DFT results

We ran HSE06 ΔSCF on r2SCAN geometries on As incorporated on the Se sublattice (As_Se) in cubic ZnSe (charge -1, atom: Se with 4 Zn at 2.43 to 2.49 Å, 4.0 Å from the defect) (remark: such values missed their lab check, which had only other elements) and found that its ΔEB(Se 3d) relative to the perfect crystal is -0.41 eV. We ran HSE06 ΔSCF on r2SCAN geometries on Se on P's site next to interstitial H in zinc-blende InP (space group F-43m) (charge 0, atom: Se with 4 In at 2.68 to 3.13 Å, part of the defect) (remark: such values missed their lab check, which had only other elements; one k-point can split like atoms by about 0.3 eV) and found that its Se 3d core-level binding energy shift relative to substitutional Se on the P site in charge state +1 is -0.53 eV. We ran PBEsol ΔSCF on r2SCAN geometries on Se incorporated on the C sublattice (Se_C) in 4H-SiC (4H polytype, charge 0, on the C site with 4 Si at 1.88 to 1.90 Å, atom: Se with 4 Si at 2.24 to 2.47 Å, part of the defect) (remark: such values missed their lab check, which had only other elements) and found that its Se 3d core-level binding energy shift relative to substitutional Se on the C site in charge state +2 is -1.27 eV.